Computed values

[r2SCAN meta-GGA] SrCuMnSe3 (strontium copper manganese selenide) (P21/m), (010)-oriented surface, slab thickness = 5.9 Å: net magnetic moment = 0.67 μB per atom
[HISS] TiMnO4 (titanium manganese oxide) (P2/c), (001)-oriented surface, slab thickness = 9.7 Å (remark: not the ground state): net magnetic moment = 0.50 μB per atom
[HISS] Eu-Cd-Sn compound EuCdSn (P63mc), (10-10)-oriented surface, slab thickness = 12.7 Å: net magnetic moment = 2.45 μB per atom
[GGA-PBEsol] Co-Cu compound CoCu (R-3m), (10-11)-oriented surface, slab thickness = 8.5 Å: net magnetic moment = 0.81 μB per atom
[GGA-PBEsol] Co-Pd compound Co5Pd2 (C2/m), (001)-oriented surface, slab thickness = 15.1 Å: net magnetic moment = 1.33 μB per atom
[HSE06 hybrid DFT] Rb2ReCl6 (Fm-3m), (111) surface, 23.0 Å film (remark: not the ground state): net magnetic moment = 0.33 μB per atom
[r2SCAN+D3(BJ)-ATM] MoO2 (molybdenum oxide) (Fm-3m), (111)-oriented surface, slab thickness = 8.5 Å: net magnetic moment = 0.67 μB per atom
[HSE06 hybrid DFT] TiTaO4 (titanium tantalum oxide) (P21/c), (001)-oriented surface, slab thickness = 10.1 Å: net magnetic moment = 0.17 μB per atom
[HSE06 hybrid DFT] Ti-Ni-Zn compound Ti4NiZn (P4/mmm), (110)-oriented surface, slab thickness = 8.4 Å: net magnetic moment = 0.44 μB per atom
[DFT-LDA] Fe6GaSi (iron gallium silicide) (P4/mmm): net magnetic moment = 1.34 μB per atom
[r2SCAN meta-GGA] MnFe2Ni3 (C2/m), (100) surface, 14.9 Å film: net magnetic moment = 1.98 μB per atom
[DFT-LDA] U2Pt2In (P42/mnm), (100) surface, 3.7 Å film: net magnetic moment = 0.56 μB per atom